First-principles data

[PBEsol+D3(BJ)] InGa2AsSb2 in P3m1 (remark: doubtful: it includes the strain energy of another functional's geometry): formation energy = -0.02 eV per atom
[PBEsol] NaCl-type terbium monoselenide: mean Fermi velocity = 0.733 10⁵ m/s, spin polarisation near the Fermi level = -91.74 %, largest spin moment on one atom = 5.544 μB; vs experiment: ordered moment 7.5 μB (for Tb, 4.2 K)
[WC] TaNbV2O10 in Pm, no. 6: calculated widest gap near the Fermi level = 1.647 eV, calculated gap between filled and empty levels = 1.647 eV
[PW91] HfZrTi2S8 in P1 (remark: doubtful: it includes the strain energy of another functional's geometry): formation energy = -1.31 eV per atom
[PBEsol] GaVC2 in Cm: calculated widest gap near the Fermi level = 0.328 eV, calculated gap between filled and empty levels = 0.328 eV
[PBE] TaW2N3 in P-6m2, (11-20) surface, 4.4 Å film: work function = 4.16 eV
[r2SCAN] ScIn3C3(11-20) surface in P-6m2, no. 187, 7.6 Å film: surface energy = -0.19 J/m²
[PBE] Ru2AlGe in P4/mmm, no. 123: volume = 13.6 Å³ per atom
[LDA] InGa3AlP2As3 in Cm, no. 8: electron effective mass = 0.06 electron masses
[PBE+D3(BJ)] TaWSe4 in Cm, sheet, 1 layer: formation energy = -0.55 eV per atom
[LDA] K2As2SnS6 in P-3, no. 147: electron effective mass = 0.49 electron masses
[MACE-MPA-0 (machine-learned potential)] cesium hexaiodostannate (Cs2SnI6) in Fm-3m, no. 225, neutral point defect V_I, 36-atom cell, from the pure elements: formation energy = 0.61 eV
[r2SCAN] ilmenite-type zinc metagermanate in R-3, no. 148, neutral point defect Zn_Ge, 40-atom cell: net spin moment of the cell = 2 μB, largest spin moment on one atom = 0.234 μB
[r²SCAN+rVV10] NbPS in Immm, (001) surface, 11.9 Å film: work function = 5.17 eV
[HSE06@PBE] Cd2SeTe(11-20) surface in P3m1, no. 156, 4.4 Å film: ionization energy = 6.19 eV
[rigid-ion Morse (force field)] rock-salt magnesium oxide(001) surface, 4.3 Å film: surface energy = 1.10 J/m²; vs experiment: surface energy 1.2 J/m² ((001) face, extrapolated to 0 K, cleavage or contact angle)
[WC] CaS in F-43m, P substituting for S, 1 in 16 (remark: doubtful: it includes the strain energy of another functional's geometry): substitution energy = 3.73 eV
[PBEsol] GaAl3N3P in P3m1, (11-20) surface, 6.6 Å film: electron affinity = 3.56 eV
[PBEsol] Mg2Zn2Cd2SSe5 in P3m1, no. 156: hole mass (harmonic mean over directions) = 0.345 m_e
[PBE] brookite TiO2 in Pbca, Sb substituting for Ti, 1 in 16: lattice constant a = 5.205 Å, lattice constant b = 9.287 Å, lattice constant c = 5.518 Å, mean distance from the doped site to its 6 nearest neighbours = 2.023 Å, change in volume per atom = 1.235 %
[PBE] CdI2-type platinum diselenide: density of states at the Fermi level = 0.264 states/eV per atom, mean Fermi velocity = 3.984 10⁵ m/s
[PBE] AlGa3H12 in R-3m, no. 166: density = 2.076 g/cm³, mean distance to the nearest neighbour = 1.746 Å, lattice constant a = 6.553 Å, lattice constant c = 16.01 Å, mean distance from Al to its 6 nearest neighbours = 1.743 Å
[PBE+D3(BJ)] BiSbTe2 in P3m1, no. 156, neutral point defect V_Te (site 1 of 6), 36-atom cell: mean outward shift of the defect site's first shell of neighbours = -0.129 Å, largest shift of a host atom = 0.131 Å
[MACE-MPA-0 (machine-learned potential)] Zn2SeTe in P2, no. 3: shear modulus (Hill average) = 26.63 GPa, Young's modulus (Hill average) = 69.34 GPa, Poisson's ratio (Hill average) = 0.302, longitudinal speed of sound in a polycrystal = 4.010 km/s, transverse speed of sound in a polycrystal = 2.136 km/s, elastic Debye temperature = 246.4 K